Task: estimate the r²SCAN result for Sc3IrIn2Al3 [P-62m] (remark: metallic, and in good metals electrons carry most of the heat).
Answer: carrier thermal conductivity at 300 K according to the Wiedemann–Franz law 31 W/(m K), Pugh's ratio B/G 1.56, longitudinal acoustic velocity 5.35 km/s, transverse elastic wave velocity v_t 3.14 km/s, mean sound speed 3.49 km/s, Debye characteristic temperature 386 K and minimal lattice thermal conductivity (k_min) 0.89 W/(m K)

Task: estimate the r²SCAN result for Pd5ZnP [P4/mmm] (remark: metallic, and in good metals electrons carry most of the heat).
Answer: carrier thermal conductivity at 300 K according to the Wiedemann–Franz law 60 W/(m K), Pugh's ratio B/G 2.89, longitudinal acoustic velocity 5.03 km/s, transverse elastic wave velocity v_t 2.45 km/s, mean sound speed 2.75 km/s, Debye characteristic temperature 334 K and minimal lattice thermal conductivity (k_min) 0.92 W/(m K)

Task: estimate the r²SCAN result for Sc6Ga2O [Fm-3m] (remark: metallic, and in good metals electrons carry most of the heat).
Answer: carrier thermal conductivity at 300 K according to the Wiedemann–Franz law 9.2 W/(m K), Pugh's ratio B/G 2.00, longitudinal acoustic velocity 5.84 km/s, transverse elastic wave velocity v_t 3.20 km/s, mean sound speed 3.57 km/s, Debye characteristic temperature 401 K and minimal lattice thermal conductivity (k_min) 0.97 W/(m K)

Experimentally, ZrSi2 (Cmcm) has a Debye temperature of 678 K.
Task: estimate the r²SCAN result for ZrSi2 [Cmcm] (remark: metallic, and in good metals electrons carry most of the heat).
Answer: carrier thermal conductivity at 300 K according to the Wiedemann–Franz law 43 W/(m K), Pugh's ratio B/G 1.30, longitudinal acoustic velocity 7.37 km/s, transverse elastic wave velocity v_t 4.54 km/s, mean sound speed 5.01 km/s, Debye characteristic temperature 583 K and minimal lattice thermal conductivity (k_min) 1.4 W/(m K)